Computed values

perovskite SrTiO3/SrHfO3 (111) superlattice, sublayers of 3 and 1 cation planes, respectively, stress-free P-1 structure
functional: r2SCAN+rVV10
remark: not checked against measurements
effective CN of Ti atoms: 6
maximum Ti displacement from the ideal position: 0.03 Å
average distance from Hf to its bonded neighbors: 2.053 Å
shortest Hf–ligand distance: 2.049 Å
effective CN of Hf atoms: 6
maximum Hf displacement from the ideal position: 0.00 Å

perovskite SrTiO3 supercell of 8 formula units with 1 Ti replaced by Sc and another 1 by Ta, most stable arrangement identified, P1 cell fully relaxed at 0 GPa
functional: r2SCAN+rVV10
remark: not checked against measurements; functionals give different space groups
effective CN of Ti atoms: 5.8
maximum Ti displacement from the ideal position: 0.11 Å
average distance from Ta to its bonded neighbors: 1.972 Å
shortest Ta–ligand distance: 1.934 Å
effective CN of Ta atoms: 6
maximum Ta displacement from the ideal position: 0.02 Å

monoclinic (P21/c) Hf0.5Zr0.5O2 with Ti on 6.25% of the cation sites, clamped to the polar phase's (111) plane at -1% biaxial strain, in its own lowest orientation, one quasi-random Hf15Zr15Ti2O64 cell
functional: r2SCAN+rVV10
remark: the monoclinic phase is strongly distorted
average effective coordination number of Ti: 5.3
mean bond length at Ti sites: 1.958 Å
average effective coordination number of Hf: 6.4
mean bond length at Hf sites: 2.114 Å
average effective coordination number of Zr: 6.2
mean bond length at Zr sites: 2.121 Å

perovskite CaTiO3 with 1 Ti for Ca and 1 Ca vacancy in 8 formula units, lowest arrangement found, stress-free, space group Pmm2
functional: r2SCAN+rVV10
remark: not checked against measurements
effective CN of Ti atoms: 5.4
maximum Ti displacement from the ideal position: 0.69 Å
maximum O displacement from the ideal position: 0.74 Å